Calculated properties

[r²SCAN] cubic UNi4Al (F-43m): mean Bader atomic volume of uranium = 18.8 Å^3, mean Bader atomic volume of nickel = 12.6 Å^3, mean Bader atomic volume of aluminum = 11.0 Å^3
[r²SCAN] orthorhombic PdAg6Au5 (Immm): plasma frequency ω_p = 6.99 eV, root-mean-square Fermi velocity = 11.7 ×10⁵ m/s, electrical resistivity times electron MFP = 12.4 ×10⁻¹⁶ Ω m², minimum plasma frequency = 6.79 eV, ħω_p (max) = 7.32 eV, ρλ product along the best axis = 11.5 ×10⁻¹⁶ Ω m²
[r²SCAN] orthorhombic La5Co2In (Immm) (remark: elastically unstable): stiffness matrix element C11 = 58.2 GPa, stiffness matrix element C12 = 25.3 GPa, stiffness matrix element C13 = 36.4 GPa, stiffness matrix element C22 = 78.5 GPa, stiffness matrix element C23 = 41.3 GPa, stiffness matrix element C33 = 39.5 GPa
[r²SCAN] Pd6BP (P-31c): volume-specific absorption cross-section σ_abs/V of a small sphere in H₂O (400–700 nm) = 19 μm²/μm³, volume-specific absorption cross-section σ_abs/V of a small sphere in H₂O (700–1350 nm) = 5.5 μm²/μm³